First-principles data

Q: What does LDA (VWN) give for orthorhombic ordered Cs0.5Rb0.5SrCl3 [Amm2] (remark: doubtful: it includes the strain energy of another functional's geometry)?
A: The energy of mixing from CsSrCl3 and RbSrCl3 in the Cmcm structure is 0.784 meV/atom.